{"compound": "MgPt4In3", "space_group": "I4/mmm", "method": "r2SCAN", "plasma frequency [eV]": 7.45, "rms Fermi velocity [×10⁵ m/s]": 11.6, "resistivity times mean free path [×10⁻¹⁶ Ω m²]": 10.6, "lowest plasma frequency [eV]": 5.51, "highest plasma frequency [eV]": 8.25, "resistivity times mean free path along best axis [×10⁻¹⁶ Ω m²]": 8.52}
{"compound": "monoclinic La3NiPd2", "space_group": "P21/m, no. 11", "method": "r2SCAN", "field gradient Vzz (Ni) [×10²¹ V/m²]": 2.60, "field gradient's asymmetry (Ni)": 0.02, "quadrupole coupling size (Ni) [MHz]": 10.2, "highest NQR line (Ni) [MHz]": 5.10}